Simulation summary

* HfIr2Si (Cmcm): HSE06, intrinsic part, bands filled at 300 K spin Hall conductivity in HSE06 301 ħ/e S/cm, spin Hall conductivity in HSE06 with the spin along its own flow 338 ħ/e S/cm
* HfTiZnN (Cmcm): HSE06, intrinsic part, bands filled at 300 K spin Hall conductivity in HSE06 -241 ħ/e S/cm, spin Hall conductivity in HSE06 with the spin along its own flow 144 ħ/e S/cm
* AuRhTa6 (Pm-3): HSE06, intrinsic part, bands filled at 300 K spin Hall conductivity in HSE06 -279 ħ/e S/cm, spin Hall conductivity in HSE06 with the spin along its own flow 46 ħ/e S/cm
* ZnHg2O3 (Cmc21): HSE06, intrinsic part, bands filled at 300 K spin Hall conductivity in HSE06 -6 ħ/e S/cm, spin Hall conductivity in HSE06 with the spin along its own flow 12 ħ/e S/cm